Computed values

Within kinetic Monte Carlo on BEEF-vdW (Quantum ESPRESSO), O/Ru(0001) after exposure to 1.5 L of O2 at 200 K is found to have an oxygen coverage of 0.44 ML.

oxygen on Rh(111), after 100 L of O2 at 300 K was studied in kinetic Monte Carlo on BEEF-vdW (VASP), where its oxygen coverage equals 0.47 ML.

Within kinetic Monte Carlo on PET-MAD (a learned potential), the oxygen left on a one-atom-thick platinum overlayer on the (0001) face of ruthenium by an exposure of 3 L to O2 at 350 K is found to have an oxygen coverage of 0.41 ML.

Within kinetic Monte Carlo on PET-MAD (a learned potential), the oxygen left on a one-atom-thick molybdenum overlayer on the (110) face of tungsten by an exposure of 30 L to O2 at 700 K is found to have an oxygen coverage of 0.77 ML.

Within kinetic Monte Carlo on PET-MAD (a learned potential), O/Pt(111) after exposure to 1000 L of O2 at 250 K is found to have an oxygen coverage of 0.68 ML.

Within kinetic Monte Carlo on PET-MAD (a learned potential), oxygen on Ir(111), after 100 L of O2 at 300 K is found to have an oxygen coverage of 0.67 ML.

O/Re(0001) after exposure to 300 L of O2 at 600 K was studied in kinetic Monte Carlo on BEEF-vdW (Quantum ESPRESSO), where its oxygen coverage equals 0.75 ML.

the oxygen left on a one-atom-thick palladium overlayer on the (0001) face of ruthenium by an exposure of 100 L to O2 at 300 K was studied in kinetic Monte Carlo on the mean of r²SCAN and BEEF-vdW, where its oxygen coverage equals 0.00 ML.